DFT results

Fr4NaCl5 (space group R-3m) by r2SCAN+rVV10 shifted to the HSE06 gap => n(0) 1.63, ion-clamped dielectric constant 2.67, n at 589 nm 1.65, zero-frequency electronic birefringence Δn(0) 0.006, optical anisotropy Δn (589 nm) 0.007, ν_d 46
Na2Mg(SO3)2·2H2O (space group P-1) by r2SCAN+rVV10 => energy above the convex hull 55 meV per atom, atomisation energy per atom 4.15 eV per atom, density ρ 2.35 g/cc
gamma-chlorpropamide (C10H13ClN2O3S) by r2SCAN + spin-orbit coupling => valence-band spin splitting 0.00 meV, spin splitting of the conduction band 0.00 meV
Y2CrMnSi2C (space group Cm) by r2SCAN meta-GGA (remark: metallic, and in good metals electrons carry most of the heat) => K/μ 1.32, longitudinal acoustic velocity 6.43 km/s, sound velocity v_T (shear mode) 3.95 km/s, Debye-averaged speed of sound 4.35 km/s, θ_D 509 K, minimum lattice thermal conductivity 1.2 W m⁻¹ K⁻¹
Ca2Ir2Cu (space group Immm) by r2SCAN meta-GGA => ε′(633 nm) -0.75, ε″(633 nm) 9.5
NiCu7 (space group Fm-3m) by r2SCAN meta-GGA => reflectance at 450 nm 60 %, reflectance at 550 nm 69 %, reflectance at 633 nm 72 %, reflectance at 650 nm 72 %
Ca2NiIr3 (space group R-3m) by r2SCAN meta-GGA => size of the spin moment per iridium atom with spin-orbit interaction included 0.09 Bohr magnetons, net spin magnetisation including spin-orbit coupling 0.23 μB per formula unit
CrSeS (space group P-6m2) by r2SCAN+rVV10 => modulus of rigidity (G) 22.6 GPa, Young modulus 57.0 GPa, Poisson's coefficient ν 0.26, density ρ 4.85 g/cc, B 31.0 GPa, universal anisotropy 5.3
Yb(CO3)(OH) (space group P212121) by r2SCAN shifted to the HSE06 gap => n(0) 1.71, ion-clamped dielectric constant 2.94, n at 589 nm 1.73, zero-frequency electronic birefringence Δn(0) 0.045, optical anisotropy Δn (589 nm) 0.044, ν_d 47
Rb4PoSe (space group P4/mmm) by r2SCAN+rVV10 => effective mass of electrons 0.31 m_e
MgRh4Ge6 (space group I-42m) by r2SCAN meta-GGA => volume 17.1 Å³/atom
VP4O12 (space group C2/c) by r2SCAN+U => volume 12.3 Å³/atom
Gd2Co17 (space group R-3m) by r2SCAN meta-GGA => mean imaginary dielectric constant ε₂ due to interband transitions at wavelengths of 800 to 2500 nm 53
C15H11ClO2 (space group P-1) by r2SCAN+rVV10 => energy above the convex hull 230 meV per atom, atomisation energy per atom 5.23 eV per atom, density ρ 1.56 g/cc
Ba4Zn3Si (space group Pmm2) by r2SCAN meta-GGA => average Ba Bader charge 1.01 e, average Zn Bader charge -0.89 e, average Si Bader charge -1.35 e
Ca3GeO4Cl2 (space group Pnma) by r2SCAN meta-GGA => density-of-states mass of conduction electrons 0.46 m_e, effective DOS N_c (T = 300 K) 7.9e+18 cm^-3, energy distance from the lowest conduction band to the next 0.90 eV, m_h* 2.4 m_e, valence-band density-of-states effective mass 2.2 m_e, N_v at 300 K 8.4e+19 cm^-3